With GAM, we obtain for AuCu3In (Imma) (remark: doubtful: it includes the strain energy of another functional's geometry) a formation energy from the elements of -0.01 eV/atom.
Calculations on Rb3Na6Sb2AsO12 (I222) with MACE-MPA-0 (machine-learned potential) yield a volume of 17.5 Å3/atom.
With MGGAC, we obtain for Au2AgIn (I-4m2) a calculated band gap Eg of 0.00 eV.
With PET-MAD-S 1.6 (machine-learned potential), we obtain for Y8P4TeSe3 (Imm2) a formation energy from the elements of -1.96 eV/atom.
With HSE, we obtain for the (100) Pb2HgS3 surface (C2/m) (18.0 Å film) a calculated Eg (direct) of 1.608 eV.
With PET-OMat-S (machine-learned potential), we obtain for ScCuSnSe2Te (Cmcm) (remark: without LO-TO splitting) a maximum zone-center phonon frequency (no LO-TO splitting) of 231 cm^-1.
With GGA-PBEsol, we obtain for Co5NiPt2 (Amm2) a magnetic moment per atom of 1.25 μB per atom.
Calculations on Ba_Hf in Hf2Ge (I4/mcm) (1 in 16) with HSE (remark: doubtful: it includes the strain energy of another functional's geometry) yield a ΔE_sub of 4.51 eV.